Calculated properties

one Zr atom on free-standing monolayer 1T-SnS2 with two S vacancies, one in each face and as close as they can be, where it lands by r2SCAN+rVV10 (remark: this method missed its lab check) → distance from the sheet's mid-plane 1.48 Å
isolated Li atom on suspended single-layer h-BN containing a V_B, strained 4% biaxially in tension, at the relaxed adatom position by r2SCAN+rVV10 (remark: this method missed its lab check) → distance from the sheet's mid-plane 1.12 Å
single Zr atom on freestanding 1T-HfSe2 monolayer with two Se vacancies at nearest sites on opposite faces, at the relaxed adatom position by r2SCAN+rVV10 (remark: this method missed its lab check) → distance from the sheet's mid-plane 2.00 Å
single Pb atom on freestanding 1T-HfSe2 monolayer with two Se vacancies at nearest sites on opposite faces, TS for passing through the sheet by r2SCAN+rVV10 → distance from the sheet's mid-plane 0.00 Å, Bader charge of Pb -0.58 e, shortest Pb-Hf distance 2.70 Å, deformation energy of the sheet 1.20 eV
one Ag atom on free-standing pristine monolayer InSe, at its deepest site by r2SCAN+rVV10 → distance from the sheet's mid-plane 0.02 Å, Bader charge of Ag -0.27 e, Hirshfeld moment of Ag 0.20 μB, net spin moment 1 μB, shortest Ag-In distance 2.79 Å
one F atom on free-standing graphene with a divacancy whose 4 rim atoms each carry one H, atom at the site where it lands by r2SCAN+rVV10 → distance from the sheet's mid-plane 1.92 Å, Bader charge of F -0.62 e, magnetic moment in the PAW sphere of F 0.03 μB, shortest distance from the guest F to the sheet's C 1.46 Å, largest displacement of an atom of the sheet 0.43 Å, net spin moment 1 μB
isolated Pb atom on a suspended pristine 1H-MoSe2 monolayer, at the relaxed adatom position by r2SCAN+rVV10 (remark: this method missed its lab check) → distance from the sheet's mid-plane 4.39 Å
single Ga adatom on suspended single-layer 1H-MoS2 in which one vertical S pair is replaced by O, at the relaxed adatom position by r2SCAN+rVV10 (remark: this method missed its lab check) → distance from the sheet's mid-plane 3.08 Å
individual Sr atom on a free-standing 1H-MoSe2 membrane with a single-atom Mo vacancy, TS for passing through the sheet by r2SCAN+rVV10 → distance from the sheet's mid-plane 2.08 Å, Bader charge of Sr 1.47 e, Hirshfeld moment of Sr 0.01 μB, net spin moment 2 μB, shortest Sr-Se distance 2.71 Å, deformation energy of the sheet 2.37 eV
one C atom on free-standing graphene with a single C vacancy whose 3 rim atoms are replaced by N, atom at the site where it lands by r2SCAN+rVV10 → distance from the sheet's mid-plane 0.00 Å, Bader charge of C 1.56 e, magnetic moment in the PAW sphere of C 0.04 μB, shortest distance from the guest C to the sheet's N 1.38 Å, largest displacement of an atom of the sheet 0.24 Å, net spin moment 1 μB
Fe adatom on free-standing 1H-MoSe2 monolayer with a MoSe_6 vacancy, one Mo removed with all six nearest Se, at the lowest-energy site by r2SCAN+rVV10 (remark: a lower state that displaces an atom of the sheet isn't counted) → distance from the sheet's mid-plane 0.00 Å, Bader charge of Fe 0.46 e, Hirshfeld moment of Fe 3.22 μB, net spin moment 4 μB, shortest Fe-Se distance 2.44 Å, shortest Fe-Mo distance 2.69 Å
one Ne atom on free-standing graphene with a divacancy whose 4 rim atoms each carry one H, at the vdW adsorption minimum by r2SCAN+rVV10 → distance from the sheet's mid-plane 2.48 Å, lateral distance from the defect's centre 1.54 Å, Bader charge of Ne -0.01 e, shortest distance from the guest Ne to the sheet's H 2.69 Å, shortest distance from the guest Ne to the sheet's C 3.24 Å, largest displacement of an atom of the sheet 0.01 Å
single Ca atom on freestanding pristine monolayer GaS, at the relaxed adatom position by r2SCAN+rVV10 (remark: this method missed its lab check) → distance from the sheet's mid-plane 3.99 Å
lone Sr atom on a substrate-free pristine 1T-SnS2 single layer, at the lowest-energy site by r2SCAN+rVV10 (remark: at its deepest site an atom of Sn is displaced; a lower state that displaces an atom of the sheet isn't counted) → distance from the sheet's mid-plane 2.87 Å
single Ti adatom on free-standing pristine monolayer h-BN under 6% biaxial tensile strain, TS for passing through the sheet by r2SCAN+rVV10 → distance from the sheet's mid-plane 0.27 Å, Bader charge of Ti 1.51 e, Hirshfeld moment of Ti 0.80 μB, net spin moment 0.0 μB, shortest Ti-N distance 1.95 Å, shortest Ti-B distance 2.08 Å